Calculated properties

Cs2SrGeI6 (P4/mmm), at 1.5 GPa by GGA-PBE => volume per atom 45.3 Å³ per atom
ordered Hf0.5Zr0.5Si0.5Ge0.5O4 (I-4m2, #119), under biaxial strain of +3.6% in the (001) plane by r2SCAN meta-GGA => CBM effective mass 2.75 m₀
CoPdSi (Pm, #6) by SevenNet-0 (machine-learned potential) => volume per atom 12.8 Å³ per atom
CdMgHF3 (Cmcm, #63), at p = 12 GPa by PBE0@PBE => theoretical direct band gap 7.827 eV
WRe (Cmmm), -1% biaxial strain in the (100) plane by GGA-PBE => lowest Γ-point phonon frequency excluding acoustic modes (imaginary reported as negative) 101.6 cm^-1
B2 PdMn (Pm-3m, #221), -1% [001] uniaxial strain by LDA (VWN) (remark: doubtful) => density of states within about 0.4 eV of the Fermi energy 0.625 states/eV per atom
Co4Pd (I4/mmm, #139) by MACE-MPA-0 (machine-learned potential) => single-crystal elastic constant C44 124.3 GPa, Poisson's ratio ν_H in the Hill approximation 0.292, aggregate compressional wave velocity V_P 5.756 km/s, v_t (polycrystal) 3.122 km/s, θ_D from the mean sound velocity 454.2 K
WZrSe4 (P-6m2) by GFN1-xTB (tight binding) => volume per atom 21.3 Å³ per atom
SnRu2PbO6 (P4/mmm, #123), at p = 8 GPa by DFT-LDA => cell parameter a 3.847 Å, cell length c 7.650 Å, density ρ 9.154 g/cm3, average nearest-neighbour interatomic distance 2.073 Å, min. Pb–1NN distance 2.720 Å, longest Pb bond length in the first coordination shell 2.762 Å
ordered Ba0.5Sr0.5ZrO3 (Amm2, #38), under biaxial strain of +2.4% in the (100) plane by rigid-ion Morse (force field) (remark: doubtful) => volume per atom 15.2 Å³ per atom
IrSr2O4 (I4/mmm, #139) by r2SCAN+rVV10 => density of states within about 0.2 eV of the Fermi energy 0.500 states/eV per atom
Ir3Zr2Li3B (R3m, #160), -2.25% [0001] uniaxial strain by revPBE => density of states within about 0.2 eV of the Fermi energy 0.573 states/eV per atom